Simulation summary

| compound | space group | functional | remark | highest zone-center phonon frequency [cm-1] |
|---|---|---|---|---|
| tetragonal In<sub>4</sub>BPAs<sub>4</sub> | I4mm | PET-OMAD-S (machine-learned potential) | without LO-TO splitting | 774 |